Calculations on monoclinic CdPbHg₆Se₈ [Pm, #6] with revTPSS yield a heat of formation of -0.21 eV per atom.
With GGA-PBEsol, we obtain for rhombohedral Sn₃Ge₁₂Si [R3m, #160] (biaxially strained by -1.6% in the (0001) plane) an average in-plane stress (tensile positive) of -2.342 GPa.
With evGW@r2SCAN, we obtain for cubic LiBa₄Bi₃O₁₂ [Im3̄m, #229] (at the lattice parameters of LiBa₄Ta₃O₁₂) a theoretical band-gap energy of 2.87 eV.
Calculations on rhombohedral ThOI₂ [R3m, #160] with rev-vdW-DF2 yield a polycrystalline shear modulus in the Voigt-Reuss-Hill approximation of 19.36 GPa, an E_Hill of 50.07 GPa, a C11 of 135.9 GPa, a C12 of 64.15 GPa and a C13 of 8.24 GPa.
With vdW-DF2, we obtain for tetragonal CeSeF [P4/nmm, #129] (at the lattice parameters of CeSF) a net magnetic moment μ of 0.33 Bohr magnetons per atom.
Calculations on orthorhombic K₂SI₃Br₃ [Fmm2, #42] with r2SCAN+D3(BJ) (remark: doubtful) yield a hole eff. mass (directional harmonic avg.) of 0.820 m_0.
With SevenNet-0 (machine-learned potential), we obtain for tetragonal MnPt₂Sb [I4/mmm, #139] (remark: doubtful: it relaxed to a cell whose proportions differ from the given one's by over 8%) a wavenumber of the lowest-lying optical phonon at the Brillouin zone centre (negative if imaginary) of -45.91 cm-1.
Calculations on cubic PbCa₃O₄ [Pm3̄m, #221] with HSE yield a theoretical lowest direct bandgap of 1.577 eV, a polycrystalline shear modulus in the Voigt-Reuss-Hill approximation of 64.17 GPa, an E_Hill of 159.5 GPa, a C11 of 194.6 GPa, a C12 of 57.59 GPa and a C44 of 61.43 GPa.